Computed values

According to transition-state theory on rev-vdW-DF2//r2SCAN+rVV10, tricarbonyl(trimethylenemethane)ruthenium adsorbed on a full inhibitor layer of 1,3-diisopropylimidazol-2-ylidene (bound by IiPr → C9H15N2* + ½ H2; 1.7 per nm²), less one molecule per cell, on bare TiN(100) surface (at a gas pressure of 10 Pa, in a 1.78 nm² simulation cell) (remark: not checked against measurements; with estimated vibrations) has a log10 of the equilibrium fractional coverage by the intact molecule at 250 °C, ignoring reactions of -6.0. At the transition-state theory on optB88-vdW//r2SCAN+rVV10 level, the reaction O-H* + MoCl5 → O-MoCl4* + HCl on monoclinic HfO2(001) after amination to coverages of 3.8 nm⁻² bridging NH2 and 3.8 nm⁻² bridging OH (at a gas pressure of 10 Pa, in a 1.06 nm² simulation cell) (remark: r2SCAN+rVV10 missed its lab check on sticking probabilities; the adsorbed molecule has a nearly broken bond; the slab has a lower form; with estimated vibrations) shows a log10 of the site-normalized net reaction rate in s⁻¹ at 150 °C, with competing channels neglected of 4.2, a log10 of the site-normalized net reaction rate in s⁻¹ at 250 °C, with competing channels neglected of 4.1, a log10 of the site-normalized net reaction rate in s⁻¹ at 350 °C, with competing channels neglected of 4.1 and a log10 of the site-normalized net reaction rate in s⁻¹ at 450 °C, with competing channels neglected of 4.1. According to HSE06-D3(BJ)//r2SCAN+rVV10, H2 adsorbed on Si(100)-(2×1), with one H on each dimer atom, carrying the product of Si-H* + MoO2Cl2 → Si-MoO2Cl* + HCl (with one of its O inserted into a bond of the surface) (surface cell area 1.18 nm²) (remark: not checked against measurements; a structure isn't fully relaxed; the precursor's own reaction is doubtful) has an adsorption energy for molecular (undissociated) adsorption, negative if favourable of -0.28 eV. At the rev-vdW-DF2//r2SCAN+rVV10 level, the reaction [C6H5N]H* + Hf(NMe2)4 → [C6H5N]Hf(NMe2)3* + HNMe2 (Hf(NMe2)4 = tetrakis(dimethylamido)hafnium) at a full inhibitor layer of aniline (bound by aniline → C6H6N* + ½ H2; 3.3 per nm²) on bare Ru(10-10) (0.92 nm² cell) (remark: not checked against measurements; crowded by its periodic images; its electronic state is in doubt; r2SCAN+rVV10's magnetism here may be an artefact) shows an activation barrier from the adsorbed state of 1.57 eV. At the optB88-vdW//r2SCAN+rVV10 level, the reaction [C4H9S]* + Ru(tmm)(CO)3 → [C4H9S]Ru(tmm)(CO)2* + CO (Ru(tmm)(CO)3 = tricarbonyl(trimethylenemethane)ruthenium) at a full inhibitor layer of butanethiol (bound by BuSH → C4H9S* + ½ H2; 5.0 per nm²) on Mo(110), with half a layer of O in threefold hollows (2×1) (1.82 nm² cell) (remark: not checked against measurements; from a constrained structure, not a true saddle) shows an apparent activation energy relative to the separated reactants of 2.44 eV and an activation barrier from the adsorbed state of 3.18 eV. At the transition-state theory on rev-vdW-DF2//r2SCAN+rVV10 level, the reaction [C4H10O3P]* + HfI4 → I* + [C4H10O3P]HfI3* at a full inhibitor layer of butylphosphonic acid (bound by BuPO3H2 → PC4H10O3* + ½ H2; 5.4 per nm²), less one molecule per cell, on bare Cu(111) (1.48 nm² cell, gas at 10 Pa) (remark: not checked against measurements; a lower path may exist; from a constrained structure, not a true saddle; the reference layer relaxed to a lower form; the top may be a constrained point on the way into the layer; with estimated vibrations) shows a log10 of the site-normalized net reaction rate in s⁻¹ at 150 °C, with competing channels neglected of -26.7, a log10 of the site-normalized net reaction rate in s⁻¹ at 250 °C, with competing channels neglected of -21.8 and a log10 of the site-normalized net reaction rate in s⁻¹ at 350 °C, with competing channels neglected of -18.5. At the transition-state theory on rev-vdW-DF2//r2SCAN+rVV10 level, the reaction Hf(NMe2)4 → Hf(NMe2)3* + NMe2* (Hf(NMe2)4 = tetrakis(dimethylamido)hafnium) on bare tetragonal W2N(001), of the β-Mo2N type (1.46 nm² cell, gas at 10 Pa) (remark: this method missed its lab check on sticking probabilities; its electronic state is in doubt; the saddle may be that of another motion; the slab has a lower form; with estimated vibrations) shows a log10[k(250 °C)/s⁻¹] for the adsorbed precursor state reacting of 8.4. According to transition-state theory on rev-vdW-DF2//r2SCAN+rVV10, the reaction [C4H9S]* + Mo(PhEt)2 → [C4H9S]Mo(PhEt)* + PhEt (Mo(PhEt)2 = bis(ethylbenzene)molybdenum) at a full inhibitor layer of butanethiol (bound by BuSH → C4H9S* + ½ H2; 6.1 per nm²), less one molecule per cell, on pristine W(110) (at a gas pressure of 10 Pa, in a 1.48 nm² simulation cell) (remark: not checked against measurements; a structure isn't fully relaxed; from a constrained structure, not a true saddle; the final products' energy is unknown; the reference layer relaxed to a lower form; with estimated vibrations) has a log10 of the site-normalized net reaction rate in s⁻¹ at 150 °C, with competing channels neglected of -62.1, a log10 of the site-normalized net reaction rate in s⁻¹ at 250 °C, with competing channels neglected of -50.8 and a log10 of the site-normalized net reaction rate in s⁻¹ at 350 °C, with competing channels neglected of -43.1. According to transition-state theory on ωB97M-V//r2SCAN+rVV10, the reaction Mo(CO)3(cht·H)* + H2 → MoH(CO)3* + cht·H2 on amorphous TiO2 with 4.1 OH per nm², carrying the product of O-H* + Mo(cht)(CO)3 → O-Mo(CO)3(cht·H)* (1.46 nm² cell, gas at 10 Pa) (remark: not checked against measurements; one patch of a glass that a learned potential made; with estimated vibrations) has a log10 of the site-normalized net reaction rate in s⁻¹ at 150 °C, with competing channels neglected of -10.0, a log10 of the site-normalized net reaction rate in s⁻¹ at 250 °C, with competing channels neglected of -7.6, a log10 of the site-normalized net reaction rate in s⁻¹ at 350 °C, with competing channels neglected of -5.9 and a log10 of the site-normalized net reaction rate in s⁻¹ at 450 °C, with competing channels neglected of -4.8. According to optB88-vdW//r2SCAN+rVV10, the reaction O-[C4H12NSi]* + MoCl5 → O-MoCl4* + [C4H12NSi]Cl at a full inhibitor layer of bis(dimethylamino)dimethylsilane (bound by SiMe2(NMe2)2 + H* → SiC4H12N* + C2H7N; 2.0 per nm²) on amorphous MoO3 with 4.1 OH per nm² (a model of molybdenum's native oxide) (1.46 nm² cell) (remark: not checked against measurements; one patch of a glass that a learned potential made) has an apparent activation energy relative to the separated reactants of -0.13 eV, a ΔE_r for forming the adsorbed products from the non-interacting reactants of -0.57 eV and an energy of the separated products relative to the separated reactants of -0.14 eV. According to transition-state theory on rev-vdW-DF2//r2SCAN+rVV10, MoCl5 adsorbed on a full inhibitor layer of ethanol (bound by EtOH → C2H5O* + ½ H2; 5.4 per nm²) on pristine Co(0001) (surface cell area 1.47 nm²) (remark: not checked against measurements; it binds more strongly between the inhibitors; the adsorbed precursor is ionized, so this holds only at about one per cell; with estimated vibrations) has an Arrhenius E_des for intact molecular desorption at 400 °C of 1.35 eV, a base-10 logarithm of the rate constant for desorption of the intact molecule in s⁻¹ at 250 °C of 3.8, a base-10 logarithm of the rate constant for desorption of the intact molecule in s⁻¹ at 400 °C of 6.8 and a base-10 logarithm of the rate constant for desorption of the intact molecule in s⁻¹ at 550 °C of 8.6. At the r2SCAN+rVV10 level, H2 adsorbed on a full inhibitor layer of butanethiol (bound by BuSH + OH* → C4H9S* + H2O; 3.8 per nm²) on Ru(0001) surface covered by disordered RuO2 with 3.8 OH/nm² (Ru native-oxide model) (surface cell area 1.57 nm²) (remark: a structure isn't fully relaxed; one patch of a glass that a learned potential made) shows a shortest distance from the molecule's H to the surface's Ru of 1.73 Å, a (d_ads − d_gas)/d_gas for the molecule's most stretched H-H bond of 13 % and a Bader charge of the adsorbate of 0.06 e. According to r2SCAN+rVV10, MoO2Cl2 adsorbed on a full inhibitor layer of benzoic acid (bound by PhCOOH + OH* → C7H5O2* + H2O; 3.4 per nm²), less one molecule per cell, on amorphous SiO2 with 4.1 OH per 100 Å² of surface (surface cell area 1.45 nm²) (remark: not checked against measurements; one patch of a glass that a learned potential made; the slab has a lower form) has an adsorption energy for molecular (undissociated) adsorption, negative if favourable of -0.95 eV. At the ωB97M-V//r2SCAN+rVV10 level, (cyclopentadienyl)tris(dimethylamido)hafnium adsorbed on a full inhibitor layer of butanoic acid (bound by nPrCOOH + NH2* → C4H7O2* + NH3; 4.3 per nm²), less one molecule per cell, on amorphous Si3N4, surface groups: 4.3 NH2/nm² + 4.3 NH/nm² (surface cell area 1.16 nm²) (remark: not checked against measurements; one patch of a glass that a learned potential made; the slab has a lower form) shows an adsorption energy for molecular (undissociated) adsorption, negative if favourable of -1.04 eV. At the transition-state theory on ωB97M-V//r2SCAN+rVV10 level, the reaction O-H* + AsH3 → O-AsH2* + H2 (with that O pulled off the surface in the product's settled form, so that the unit has no bond to the surface) on amorphous Al2O3 with 7.2 OH per 100 Å² of surface (at a gas pressure of 10 Pa, in a 1.11 nm² simulation cell) (remark: r2SCAN+rVV10 missed its lab check on sticking probabilities; a lower path may exist; a product has no bond to the surface, and might desorb; includes a surface proton's move; one patch of a glass that a learned potential made; the slab has a lower form) shows a log10 of the site-normalized net reaction rate in s⁻¹ at 150 °C, with competing channels neglected of -20.6, a log10 of the site-normalized net reaction rate in s⁻¹ at 250 °C, with competing channels neglected of -16.6, a log10 of the site-normalized net reaction rate in s⁻¹ at 350 °C, with competing channels neglected of -13.9 and a log10 of the site-normalized net reaction rate in s⁻¹ at 450 °C, with competing channels neglected of -11.9. At the transition-state theory on rev-vdW-DF2//r2SCAN+rVV10 level, HfCl4 adsorbed on a full inhibitor layer of trimethoxy(propyl)silane (bound by Si(nPr)(OMe)3 → SiC6H15O3* + ½ H2; 1.8 per nm²) on pristine Pt(111) (at a gas pressure of 10 Pa, in a 1.67 nm² simulation cell) (remark: not checked against measurements; with estimated vibrations) shows a log10 of the equilibrium fractional coverage by the intact molecule at 250 °C, ignoring reactions of -2.8.